{"formula": "monoclinic KCu2(SO4)2(OH)·H2O", "sg": "#8", "xc": "hybrid DFT (HSE06)", "sizes of the largest moments within atomic spheres (Cu) [μB]": 0.78}